Simulation summary

1. SrMgAl4 (P-3m1), Ag_Mg, 1 in 9: PBEsol substitution energy 0.5 eV
2. RuRhNi2Al4 (P4/mmm), Cu_Ru, 1 in 4: HSE06 (remark: doubtful: it includes the strain energy of another functional's geometry) substitution energy 1.5 eV
3. Y5Ge3 (P6_3/mcm), Bi_Y (8-fold site), 1 in 20: MACE-MPA-0 (machine-learned potential) substitution energy 1.4 eV
4. PtAgCuAl9 (P4mm), Ga_Al (site 9 of 9), 1 in 36: PBEsol substitution energy 0.1 eV
5. Sn3Si5 (P-4m2), Ga_Sn (site 2 of 2), 1 in 12: MS2 (remark: doubtful: it includes the strain energy of another functional's geometry) substitution energy 0.2 eV
6. ZnSb2Te (R3m), Se_Te, 1 in 7: r²SCAN+D4 substitution energy -0.5 eV
7. Ga4AsSb3 (P-4m2), Pb_Ga (next to 2 As and 2 Sb), 1 in 16: LDA (remark: doubtful: it includes the strain energy of another functional's geometry) substitution energy 1.1 eV
8. α-P3N5 (C2/c), S substituting for N (site 3 of 3), 1 in 30: PBEsol (remark: doubtful: two programs disagree under PBEsol) substitution energy 3.9 eV
9. Mg3Zn4S2Se5 (R3m), As_S (next to 4 Zn), 1 in 6: GAM (remark: doubtful: it includes the strain energy of another functional's geometry) substitution energy 2.2 eV
10. Ir2NiCu2Al3 (Cmm2), Pt substituting for Ni, 1 in 4: r2SCAN substitution energy -0.3 eV
11. In5Al (Fmmm), Ga_Al, 1 in 4: HSE06 substitution energy -0.2 eV
12. orthorhombic MgGeN2, Be_Ge, 1 in 8: HSE06 (remark: doubtful: it includes the strain energy of another functional's geometry) substitution energy 3.5 eV
13. SrMg2InGe (I4mm), Ca substituting for Mg, 1 in 10: r2SCAN substitution energy 0.2 eV
14. TiSn3S2Se6 (P3m1), Al_Ti, 1 in 4: r²SCAN+rVV10 substitution energy 2.0 eV
15. Fe2TiO5 (C2/c), Ta_Ti, 1 in 4: PBEsol (remark: doubtful) substitution energy 0.5 eV
16. A15 Mo3Ge, Pd_Ge, 1 in 8: PET-OMAD-S (machine-learned potential) substitution energy 0.8 eV